Simulation summary

- Bi2GeSe4 (R-3m, #166): hybrid DFT (HSE06) computed bandgap 0.9 eV
- Ba4Pu3O10 (I4/mmm, #139): DFT (r2SCAN) volume per atom 18 Å^3/atom
- Ti3IrC (Imma, #74): DFT (r2SCAN) Ti–C nearest-neighbor distance 2.11 Å, Ti–Ir nearest-neighbor distance 2.49 Å
- Ca2EuV2O8 (R-3m, #166): DFT (r2SCAN) average net Bader charge per Ca atom 1.64 e, average net Bader charge per Eu atom 1.77 e, average net Bader charge per V atom 2.22 e, average net Bader charge per O atom -1.19 e
- Mg6AgIn2 (P-62m, #189): DFT (r2SCAN) free-carrier plasma energy without interband screening 5.43 eV, lowest bare plasma energy over all polarisations 4.84 eV, lowest plasmon frequency 10.82 eV, plasmonic figure of merit −ε′/ε″ at 633 nm 1.1, solar absorptance of an opaque sample 21 %, visible transmittance T_vis at a film thickness of 10 nm 16 %
- Y4Rh3Ag (P4/mmm): DFT (r2SCAN) Y–Rh nearest-neighbor distance 2.93 Å, Y–Ag nearest-neighbor distance 3.15 Å
- Mg2In2Te5 (P-3m1, #164): r2SCAN+rVV10 volume per atom 32 Å^3/atom
- BaGeN2 (Cmce, #64): DFT (r2SCAN) C11 221 GPa, C12 46.1 GPa, C13 51.8 GPa, C22 125 GPa, C23 72.0 GPa, C33 204 GPa
- Nb4SnB3 (P6_3/mmc, #194): DFT (r2SCAN) electronic density of states N(E_F) with SO coupling 0.23 per eV per atom
- ScNi5In7 (Imm2, #44): DFT (r2SCAN) free-carrier plasma energy without interband screening 2.85 eV, lowest bare plasma energy over all polarisations 2.52 eV, lowest plasmon frequency 12.90 eV, solar absorptance of an opaque sample 42 %, visible transmittance T_vis at a film thickness of 10 nm 21 %, bandwidth of hyperbolic dispersion 0.00 eV
- Y3Rh8Cu (R3m): DFT (r2SCAN) density of states at the Fermi energy 0.65 per eV per atom
- SbTeSe (C2/m): r2SCAN+rVV10 Sb 5s projected DOS at the Fermi level (states/eV per Sb atom) 0.007, Sb 5p projected DOS at the Fermi level (states/eV per Sb atom) 0.005, Te 5s projected DOS at the Fermi level (states/eV per Te atom) 0.00, Te 5p projected DOS at the Fermi level (states/eV per Te atom) 0.022, Se 4p projected DOS at the Fermi level (states/eV per Se atom) 0.023
- CsInSe2 (C2/c): r2SCAN+rVV10 shifted to the HSE06 gap static refractive index n(0) 2.20, optical permittivity ε_opt 4.84, n(589 nm) 2.34, zero-frequency electronic birefringence Δn(0) 0.009, birefringence Δn at 589 nm 0.032, direct absorption edge (α = 1 μm⁻¹) 2.77 eV
- W2GaSi3 (P4mm, #99): DFT (r2SCAN) bare plasma frequency ω_pl 3.67 eV, root-mean-square Fermi velocity 4.86 ×10⁵ m/s, product of electrical resistivity ρ and carrier mean free path λ 18.4 ×10⁻¹⁶ Ω m², lowest plasma frequency ω_p 2.28 eV, maximum Drude plasma frequency 4.20 eV, ρ × λ (best axis) 14.3 ×10⁻¹⁶ Ω m²
- LaZrSbO6 (P-31c, #163): DFT (r2SCAN) computed smallest direct band-gap energy E_g,dir 4.39 eV, bandgap calculated with spin–orbit coupling (SOC) 4.30 eV
- CeCrP2N6 (C2/c, #15): DFT (r2SCAN) n(P 3p) per atom summed over filled states 1.3, E_F-referenced center of mass of the occupied P 3p partial DOS -6.64 eV, n(N 2p) per atom summed over filled states 4.2, E_F-referenced center of mass of the occupied N 2p partial DOS -3.58 eV